crystal  space group  system  functional  remark  result
bare tetragonal W2N(001), of the β-Mo2N type  -  etch step *NH + HCl(g) → Cl (on 2 W) + *NH-H (HCl splitting its H-Cl bond; once the site has reacted with 1 HCl), 1.46 nm² cell  r²SCAN+rVV10  the product is barely a minimum; the reference surface relaxed to a lower form; the surface is metastable, as it has a lower form  new nitrogen–hydrogen bond length in the product 1.07 Å
NaCl-type AlN with 4.17% Ga and 4.17% La substitution on the cation sublattice  -  fully relaxed Al$_{44}$Ga$_2$La$_2$N$_{48}$ supercell, one special quasi-random structure  r²SCAN+rVV10  -  effective number of nearest neighbors of Al 5.7; mean bond length around Al 2.032 Å; effective number of nearest neighbors of La 6.0; mean bond length around La 2.313 Å; effective number of nearest neighbors of Ga 6.0; mean bond length around Ga 2.095 Å
first transition state for NH$_3$-assisted hydrolysis of the In–P bond in In(OH)$_2$(H$_2$O)-PH$_2$ (InP cluster model) in aqueous solution  -  3 further explicit waters, etchant at 1 mol/L, hydrolysis; at this point: H transfer  ωB97M-V/SMD//B3LYP-D4  -  Wiberg bond index (WBI) for the In-P bond to the departing group 0.69; IAO atomic charge on the departing P atom 0.08 e
COOH* on p-cymene-precovered Ru(10$\bar{1}$5) (0.6 cymene/nm²)  -  1.69 nm² cell, cymene: p-cymene  rev-vdW-DF2  this method missed its lab check on clean surfaces; the search may have missed a lower arrangement of the layer  formation energy E$_f$ with respect to gaseous H$_2$O, CH$_4$ and H$_2$ 0.72 eV
carbon  #227  complex of a B substitutional and a B substitutional, charge -1, spin 1/2, about D3d symmetry, nucleus: B with 3 C at 1.56 Å and 1 B at 1.77 Å, part of the defect and with the most spin, mean of 2 alike  r²SCAN on HSE06 geometries  -  nuclear quadrupole coupling constant of ¹¹B 1.93 MHz; spin density integrated over the atom's Voronoi cell 0.301 electrons
amorphous indium gallium oxide with an atomic In:Ga ratio of 1:5  -  Ga atom (bonded to 4 O; to 5 O without the defect; 2.37 Å from the defect) at an O vacancy (charge 0; the missing O was bonded to 3 Ga; nearest metals Ga at 1.5 Å, Ga at 1.8 Å, Ga at 2.4 Å, Ga at 2.9 Å and In at 3.6 Å)  r²SCAN  such values missed their lab check; a learned potential made the glass  NQCC C_Q for Ga-71 18.1 MHz; quadrupole asymmetry parameter η 0.55
clean Ge(001)-2×1  -  reaction B2H6(g) → BH3* + BH3* (dissociative adsorption; the two halves go to neighbouring atoms of two dimers in one row) at whichever two nearby dimer atoms give the lowest path (bare Ge and bare Ge), 2.56 nm² cell  RPBE//r²SCAN+rVV10  r2SCAN+rVV10 missed its lab check on barriers  E$_a$ (relative to an intermediate) 1.05 eV; transition-state energy relative to the separated reactants 1.15 eV; reverse barrier height E$_b$,rev 0.51 eV; overall reaction barrier, maximum energy rise from any state to a subsequent state 1.15 eV
bilayer of GaSe-type GaInSe2 (Se-In-Ga-Se from the bottom) on GaSe-type GaInSe2 (Se-Ga-In-Se from the bottom) in AbbA BaaB stacking  -  sites labeled bottom to top, uppercase for anions and lowercase for cations  r²SCAN+rVV10  not checked against measurements  interlayer separation measured between the facing planes of atoms 3.212 Å; interlayer breathing mode of rigid layers 24.1 cm^-1